Computed values

[r2SCAN-D4//PBE0-D3(BJ)] gas-phase reaction Al(C2H5)Cl2 → Al(C2H5)Cl + Cl (remark: not checked against measurements): molar reaction enthalpy at 298 K = 487.9 kJ/mol
[CCSD(T)//PBE0-D3(BJ)] gas-phase reaction P(OMe)3 + H2O → P(OH)(OMe)2 + MeOH (remark: not checked against measurements): enthalpy change of the reaction at 298 K = 9.3 kJ/mol
[PBE0-D3(BJ)] the gas-phase reaction W(NMe2)6 → WH(NMe2)5 + MeN=CH2 (remark: not checked against measurements): enthalpy change of the reaction at 298 K = 179.5 kJ/mol, entropy of reaction, ΔS_rxn (T = 298 K, P = 1 bar) = 227 J/(mol K)
[ωB97M-V//PBE0-D3(BJ)] gas-phase reaction SiMe3(NEt2) → SiHMe3 + EtN=CHMe (remark: not checked against measurements): enthalpy change of the reaction at 298 K = 129.5 kJ/mol, ΔG (298 K, 1 bar) = 77 kJ/mol, ΔG (500 K, 1 bar) = 39 kJ/mol, ΔG (700 K, 1 bar) = 1 kJ/mol
[r2SCAN-D4//ωB97X-D3(BJ)] WF6 + SiH2 → W(SiH2F)F5 (insertion, gas phase) (remark: the same calculation in ωB97M-V missed its lab check on transition metals' reaction enthalpies): ΔH of reaction at 298 K = -200.8 kJ/mol
[r2SCAN-D4//PBE0-D3(BJ)] gas-phase reaction Sr(OiPr)2 → Sr(OH)(OiPr) + propene (remark: not checked against measurements): enthalpy change of the reaction at 298 K = 66.7 kJ/mol
[PBE0-D3(BJ)] gas-phase reaction Ta(NEt)Et3 → Ta(NEt)HEt2 + C2H4 (remark: not checked against measurements): enthalpy change of the reaction at 298 K = 134.4 kJ/mol, entropy of reaction, ΔS_rxn (T = 298 K, P = 1 bar) = 137 J/(mol K)
[r2SCAN-D4//PBE0-D3(BJ)] gas-phase reaction Hf(NEtMe)4 + H2S → Hf(NEtMe)3(SH) + HNEtMe (remark: not checked against measurements): enthalpy change of the reaction at 298 K = -47.1 kJ/mol